| Crystal | Symmetry | System | Functional | Result |
|---|---|---|---|---|
| I-copper tungsten sulfide | - | atomically thin sheet, layer count 2 | HSE03 | CBM depth below vacuum 4.0 eV |
| Ag3In | P-3m1 | neutral In vacancy, 36-atom cell, Ag-rich | DFT (PBEsol) | formation energy 0.2 eV |
| Fe2CoNi | Cmcm | (001) surface, 4.0 Å film | r2SCAN meta-GGA | net magnetization 2.1 μB/atom |
| cubic V$_4$Fe$_4$BiSb$_3$ | P$\bar{4}$3m | - | DFT (PBEsol) | formation energy -0.2 eV/atom |